{"formula": "the gas-phase dissociative ionization e⁻ + SiH3(nPr) → SiH3⁺ + nPr + 2 e⁻", "xc": "ωB97M-V//ωB97X-D3(BJ)", "remark": "not checked against measurements", "thermodynamic energy threshold E_thr at 0 K [eV]": 11.61}
{"formula": "gas-phase ion-pair formation e⁻ + Rh(MeCp)(C2H4) → Rh(MeCp)⁻ + C2H4⁺ + e⁻", "xc": "B2GP-PLYP-D3(BJ)//ωB97X-D3(BJ)", "remark": "not checked against measurements", "thermodynamic energy threshold E_thr at 0 K [eV]": 11.93}
{"formula": "electron-induced heterolytic cleavage W(O)H → WH⁺ + O⁻ in the gas phase", "xc": "PBE0-D3(BJ)//ωB97X-D3(BJ)", "remark": "not checked against measurements", "thermodynamic energy threshold E_thr at 0 K [eV]": 13.66}
{"formula": "gas-phase dissociative ionization e⁻ + GaMe(NMe2)2 → Ga(NMe2)2 + CH3⁺ + 2 e⁻", "xc": "PBE0-D3(BJ)//ωB97X-D3(BJ)", "remark": "not checked against measurements", "thermodynamic energy threshold E_thr at 0 K [eV]": 13.17}
{"formula": "the gas-phase dissociative electron attachment e⁻ + AlH(NH3) → Al(NH3)⁻ (as loosely held pieces) + H", "xc": "r2SCAN-D4//ωB97X-D3(BJ)", "remark": "not checked against measurements", "thermodynamic energy threshold E_thr at 0 K [eV]": 2.70}
{"formula": "the gas-phase dissociative ionization e⁻ + CrO2HEt → CrO2H⁺ (rearranged) + C2H5 + 2 e⁻", "xc": "B2GP-PLYP-D3(BJ)//ωB97X-D3(BJ)", "remark": "not checked against measurements; the double hybrid and the other functionals disagree; spin-contaminated", "thermodynamic energy threshold E_thr at 0 K [eV]": 11.26}
{"formula": "gas-phase dissociative ionization e⁻ + AlMe(SiH3) → Al(SiH3) + CH3⁺ + 2 e⁻", "xc": "B2GP-PLYP-D3(BJ)//ωB97X-D3(BJ)", "remark": "not checked against measurements", "thermodynamic energy threshold E_thr at 0 K [eV]": 11.83}
{"formula": "gas-phase dissociative ionization e⁻ + Mg(NH2)(NEt2) → Mg(NEt2)⁺ (rearranged) + NH2 + 2 e⁻", "xc": "ωB97M-V//ωB97X-D3(BJ)", "remark": "not checked against measurements", "thermodynamic energy threshold E_thr at 0 K [eV]": 10.18}
{"formula": "gas-phase DEA reaction GeH₃(CF₃) + e⁻ → GeH₂(CF₃)⁻ + H", "xc": "CCSD(T)//ωB97X-D3(BJ)", "remark": "not checked against measurements", "thermodynamic energy threshold E_thr at 0 K [eV]": 1.19}
{"formula": "appearance of Br⁺ from gaseous InBr₃ under electron impact (co-products: InBr₂ + 2 e⁻)", "xc": "CCSD(T)//ωB97X-D3(BJ)", "remark": "not checked against measurements", "thermodynamic energy threshold E_thr at 0 K [eV]": 14.82}
{"formula": "gas-phase dissociative ionization e⁻ + PH2(OtBu) → PH2⁺ + OtBu + 2 e⁻", "xc": "ωB97M-V//ωB97X-D3(BJ)", "remark": "not checked against measurements", "thermodynamic energy threshold E_thr at 0 K [eV]": 13.07}
{"formula": "gas-phase dissociative electron attachment e⁻ + Ru(allyl)I(CO) → RuI(CO)⁻ + allyl", "xc": "r2SCAN-D4//ωB97X-D3(BJ)", "remark": "not checked against measurements", "thermodynamic energy threshold E_thr at 0 K [eV]": 0.64}
{"formula": "gas-phase dissociative ionization e⁻ + CoCp(CO)(PH3) → Co(CO)(PH3) + Cp⁺ + 2 e⁻", "xc": "PBE0-D3(BJ)//ωB97X-D3(BJ)", "remark": "not checked against measurements", "thermodynamic energy threshold E_thr at 0 K [eV]": 11.49}
{"formula": "the gas-phase dissociative electron attachment e⁻ + Nb(OEt)2 → Nb(OEt) + OEt⁻", "xc": "B2GP-PLYP-D3(BJ)//ωB97X-D3(BJ)", "remark": "not checked against measurements", "thermodynamic energy threshold E_thr at 0 K [eV]": 3.74}
{"formula": "appearance of Cl⁺ from gaseous AsOCl under electron impact (co-products: AsO + 2 e⁻)", "xc": "PBE0-D3(BJ)//ωB97X-D3(BJ)", "remark": "not checked against measurements", "thermodynamic energy threshold E_thr at 0 K [eV]": 16.45}
{"formula": "gas-phase DEA reaction SiH₂(OH)₂ + e⁻ → SiH(OH)₂⁻ + H", "xc": "ωB97M-V//ωB97X-D3(BJ)", "remark": "not checked against measurements", "thermodynamic energy threshold E_thr at 0 K [eV]": 2.84}